cubic RuTiSrKO6 (F-43m) by DFT (r2SCAN) → density 5.20 g/cm³, cohesive energy 5.50 eV/atom
MgZr2Si2 (P4/mbm) by DFT (r2SCAN) → density 4.79 g/cm³, cohesive energy 5.17 eV/atom, states at Fermi level 0.688 per eV per atom
Ni2In-type barium fluoride by r²SCAN+rVV10 → density 5.91 g/cm³, energy above competing phases 70 meV/atom, cohesive energy 5.49 eV/atom [observed: BaF2 (Fm-3m): cohesive energy = 5.297 eV per atom; BaF2 (fluorite, Fm-3m): density = 4.89 g/cm³ (single crystal)]
NaNiO2 (Pmmn) by r²SCAN+rVV10 → density 4.87 g/cm³, energy above competing phases 8 meV/atom, cohesive energy 4.37 eV/atom [observed: NaNiO2 (monoclinic low-temperature form, C2/m): density = 4.72 g/cm³]
ZnCo(SeO3)2 (P21/c) by r²SCAN+U → density 5.50 g/cm³
orthorhombic CoFeSc (Imma) by DFT (r2SCAN) → density 6.20 g/cm³, energy above competing phases -4 meV/atom, cohesive energy 4.75 eV/atom, states at Fermi level 0.50 per eV per atom
monoclinic BeLiN (P2_1/c) by DFT (r2SCAN) → density 2.10 g/cm³, energy above competing phases 46 meV/atom, cohesive energy 4.34 eV/atom
orthorhombic FeCs4N2I2 (Immm) by r²SCAN+rVV10 → density 3.98 g/cm³, energy above competing phases 114 meV/atom, cohesive energy 3.07 eV/atom
orthorhombic Fe2OCl2 (Fddd) by PBE+U → density 3.71 g/cm³
tetragonal Fe2CaP4 (I4/mmm) by DFT (r2SCAN) → density 4.03 g/cm³, energy above competing phases 129 meV/atom, cohesive energy 4.12 eV/atom, states at Fermi level 0.26 per eV per atom
cubic MnK2H6 (Fm-3m) by DFT-PBE → density 1.65 g/cm³, energy above competing phases -7 meV/atom, cohesive energy 2.24 eV/atom
hexagonal MoVRbCl6 (P-6c2) by r²SCAN+U+rVV10 → density 2.86 g/cm³, energy above competing phases 22 meV/atom